Calculated properties

transition-state theory with Eckart tunneling on r2SCAN-D4//ωB97X-D3(BJ) gives the protolytic elimination of CH4 from W(CH3)6 + CH3OH to form W(CH3O)(CH3)5 in the gas phase (remark: the same calculation in ωB97M-V missed its lab check on rates) a log10 of the rate constant in cm³ molecule⁻¹ s⁻¹ (100 °C, high-pressure limit) of -19.7, a log10 of the rate constant in cm³ molecule⁻¹ s⁻¹ (200 °C, high-pressure limit) of -18.9, a log10 of the rate constant in cm³ molecule⁻¹ s⁻¹ (300 °C, high-pressure limit) of -18.3 and a log10 of the rate constant in cm³ molecule⁻¹ s⁻¹ (400 °C, high-pressure limit) of -17.8.
transition-state theory with Eckart tunneling on PW6B95-D3(BJ)//ωB97X-D3(BJ) predicts that the gas-phase oxidative addition of HF to PtCl2(CO) to form PtHCl2F(CO) (remark: the same calculation in ωB97M-V missed its lab check on rates; may be far slower at low pressure) has a log10 of the rate constant in cm³ molecule⁻¹ s⁻¹ (100 °C, high-pressure limit) of -29.4, a log10 of the rate constant in cm³ molecule⁻¹ s⁻¹ (200 °C, high-pressure limit) of -25.9, a log10 of the rate constant in cm³ molecule⁻¹ s⁻¹ (300 °C, high-pressure limit) of -23.6 and a log10 of the rate constant in cm³ molecule⁻¹ s⁻¹ (400 °C, high-pressure limit) of -21.9.
transition-state theory with Eckart tunneling on ωB97M-V//ωB97X-D3(BJ) predicts that the protolytic elimination of HBr from BBr2NH2 + NH3 to form BBr(NH2)2 in the gas phase (remark: this method missed its lab check on rates) has a log10 of the rate constant in cm³ molecule⁻¹ s⁻¹ (100 °C, high-pressure limit) of -15.4, a log10 of the rate constant in cm³ molecule⁻¹ s⁻¹ (200 °C, high-pressure limit) of -14.9, a log10 of the rate constant in cm³ molecule⁻¹ s⁻¹ (300 °C, high-pressure limit) of -14.6 and a log10 of the rate constant in cm³ molecule⁻¹ s⁻¹ (400 °C, high-pressure limit) of -14.4.
transition-state theory with Eckart tunneling on PBE0-D3(BJ)//ωB97X-D3(BJ) gives the abstraction Al(CH3CH(CH3)O)(CH3)2 + H → Al(CH3CH(CH2)O)(CH3)2 + H2 in the gas phase a log10 of the rate constant in cm³ molecule⁻¹ s⁻¹ (100 °C, high-pressure limit) of -14.9, a log10 of the rate constant in cm³ molecule⁻¹ s⁻¹ (200 °C, high-pressure limit) of -14.2, a log10 of the rate constant in cm³ molecule⁻¹ s⁻¹ (300 °C, high-pressure limit) of -13.7 and a log10 of the rate constant in cm³ molecule⁻¹ s⁻¹ (400 °C, high-pressure limit) of -13.3.